Computed values

LuGaO$_{3}$ (C2/m, No. 12)
functional: r²SCAN
direction-averaged hole mass m$_{h}$ (harmonic mean): 1.270 m_0